| Compound | Space group | Method | Average Ir-site bond length (6 nearest neighbors) [Å] |
|---|---|---|---|
| iridarsenite (IrAs2) | P21/c | r²SCAN | 2.476 |